{"compound": "C4Ta3Ti", "system": "slab cut parallel to the (11-20) plane, ≈8-Å-thick layer, film plane {110} in the underlying cubic frame, outermost Ta exchanged for V", "method": "r2SCAN", "density of states within about 0.2 eV of the Fermi level [states/eV per atom]": 0.411}